We ran HSE on a (110) film of Tl5BiTe4 (thickness t ≈ 9 Å (ordered-cell indices)) and found that its computed VBM–CBM gap is 1.23 eV. When Sr2Pd4As3 (100) in I-4m2 (6.4 Å thin film) is calculated with HSE, the computed VBM–CBM gap is 0.00 eV. We ran r²SCAN on a neutral Co-on-Fe antisite defect (Co_Fe) in FeCoHfSi2 in I-4m2 (25 atoms per supercell, pure elements as reference) and found that its ΔE_f is -0.62 eV. When a neutral Zr-on-vanadium antisite defect (Zr_V) in ZrVSe4 in P2_1 (24-atom supercell) is calculated with GGA-PBEsol, the near-Fermi-level density of states (DOS, window half-width ≈ 0.4 eV) is 0.367 states/eV per atom, the electron spin polarization in an energy window around E_F is 58.68 %, the total magnetization of the cell is 3.117 μ_B and the max. atomic spin moment m_s is 1.162 μ_B. When Sc3HfC2S2 in P3m1 is calculated with PET-OMat-S (machine-learned potential), the elastic stiffness constant C44 is 96.92 GPa, the Poisson's ratio (Voigt–Reuss–Hill average) is 0.208, the longitudinal sound velocity v_l (polycrystalline) is 6.947 km s⁻¹, the polycrystalline transverse sound velocity is 4.220 km s⁻¹ and the Debye temperature derived from elastic moduli is 559.6 K. We ran MACE-MPA-0 (machine-learned potential) on In2Ga3Al3As8 in R3m and found that its formation energy per atom is -0.35 eV per atom. When RbLiPbCl6 (11-20) in P312 (6.6 Å thin film) is calculated with HSEsol, the VBM depth below vacuum is 8.55 eV. When Au6Ag2Zn3 (001) in C2/m (10.3 Å thin film) is calculated with optB88-vdW, the electron work function is 4.91 eV. When Zr5Ru4Ni in P4/mmm is calculated with DFT-LDA, the near-Fermi-level density of states (DOS, window half-width ≈ 0.2 eV) is 0.633 states/eV per atom. When Rh3Pt7 (100) in C2/m (6.9 Å thin film) is calculated with HSE, the electron work function is 4.78 eV. When RhNiCuZn (110) in F-43m (4.1 Å thin film) is calculated with DFT-LDA, the magnetization M is 0.19 μB/atom. We ran r²SCAN on Eu4NiPtCu2Al8 in Cm and found that its formation energy per atom is -0.57 eV per atom. We ran TASK on an In atom occupying an Al lattice site (In_Al) (7-fold site) in Mg2La3Al7 in R-3m (site fraction 1/28) and found that its near-Fermi-level density of states (DOS, window half-width ≈ 0.4 eV) is 0.357 states/eV per atom. We ran HSE12s on TaNbAu4 in Cmmm and found that its volume per atom is 17.1 Å³/atom. We ran GGA-PBEsol on Pb6STe5 (10-10) in P-3m1 (7.8 Å thin film) and found that its EA is 4.21 eV. When a neutral Sc-on-Au antisite in Sc4AuZnGa2 in R-3m (32-atom cell, from the pure elements) is calculated with optB88-vdW (remark: doubtful: it includes the strain energy of another functional's geometry), the ΔE_f is 2.08 eV.